Calculated properties

Within r2SCAN, Mo2As in P4/nmm is found to have a current spin polarization P (majority minus minority) of 0.00 %, a lowest plasma frequency ω$_{p}$ along any direction of 0.67 eV, a largest principal plasma frequency of 2.98 eV, a ρλ figure of merit of 31.6 10⁻¹⁶ Ω m², a ρ$_{0λ}$ along the optimal transport axis of 21.9 10⁻¹⁶ Ω m² and a ρλ along the worst axis of 279.9 10⁻¹⁶ Ω m².

Be$_{2}$Cu$_{6}$Si$_{3}$ in Ibam was studied in r2SCAN, where its current spin polarization P (majority minus minority) equals 0.00 %, its lowest plasma frequency ω$_{p}$ along any direction equals 3.78 eV, its largest principal plasma frequency equals 4.98 eV, its ρλ figure of merit equals 16.2 10⁻¹⁶ Ω m², its ρ$_{0λ}$ along the optimal transport axis equals 13.2 10⁻¹⁶ Ω m² and its ρλ along the worst axis equals 20.8 10⁻¹⁶ Ω m².

Cd$_{2}$Hg in P6$_{3}$/mmc was studied in r²SCAN+rVV10, where its current spin polarization P (majority minus minority) equals 0.00 %, its rms group velocity of electrons at the Fermi energy equals 12.40 10⁵ m/s, its lowest plasma frequency ω$_{p}$ along any direction equals 6.97 eV, its ρλ figure of merit equals 12.4 10⁻¹⁶ Ω m², its ρ$_{0λ}$ along the optimal transport axis equals 12.3 10⁻¹⁶ Ω m² and its ρλ along the worst axis equals 12.7 10⁻¹⁶ Ω m².

BaCa$_{2}$ in P$\bar{3}$m1 was studied in r2SCAN, where its current spin polarization P (majority minus minority) equals 24 %, its lowest plasma frequency ω$_{p}$ along any direction equals 2.37 eV, its largest principal plasma frequency equals 2.41 eV, its ρλ figure of merit equals 30.9 10⁻¹⁶ Ω m², its ρ$_{0λ}$ along the optimal transport axis equals 30.4 10⁻¹⁶ Ω m² and its ρλ along the worst axis equals 31.8 10⁻¹⁶ Ω m².

Within r2SCAN, Ba$_{2}$Nb$_{5}$O$_{12}$V$_{3}$ in Cmmm is found to have a current spin polarization P (majority minus minority) of 0.00 %, a lowest plasma frequency ω$_{p}$ along any direction of 2.31 eV, a largest principal plasma frequency of 2.96 eV, a ρλ figure of merit of 28.8 10⁻¹⁶ Ω m², a ρ$_{0λ}$ along the optimal transport axis of 26.2 10⁻¹⁶ Ω m² and a ρλ along the worst axis of 35.5 10⁻¹⁶ Ω m².

Within r2SCAN, In$_{3}$N$_{4}$Sn in P$\bar{4}$3m is found to have a current spin polarization P (majority minus minority) of 0.00 %, a lowest plasma frequency ω$_{p}$ along any direction of 3.43 eV, a largest principal plasma frequency of 3.43 eV, a ρλ figure of merit of 27.0 10⁻¹⁶ Ω m², a ρ$_{0λ}$ along the optimal transport axis of 27.0 10⁻¹⁶ Ω m² and a ρλ along the worst axis of 27.0 10⁻¹⁶ Ω m².

Within r2SCAN, N$_{4}$TaTi$_{3}$ in Pm$\bar{3}$m is found to have a current spin polarization P (majority minus minority) of 0.00 %, a lowest plasma frequency ω$_{p}$ along any direction of 8.55 eV, a largest principal plasma frequency of 8.55 eV, a ρλ figure of merit of 5.5 10⁻¹⁶ Ω m², a ρ$_{0λ}$ along the optimal transport axis of 5.5 10⁻¹⁶ Ω m² and a ρλ along the worst axis of 5.5 10⁻¹⁶ Ω m².

epsilon-NNb in P6$_{3}$/mmc was studied in r2SCAN, where its current spin polarization P (majority minus minority) equals 0.00 %, its lowest plasma frequency ω$_{p}$ along any direction equals 4.18 eV, its largest principal plasma frequency equals 4.22 eV, its ρλ figure of merit equals 11.9 10⁻¹⁶ Ω m², its ρ$_{0λ}$ along the optimal transport axis equals 11.3 10⁻¹⁶ Ω m² and its ρλ along the worst axis equals 12.2 10⁻¹⁶ Ω m².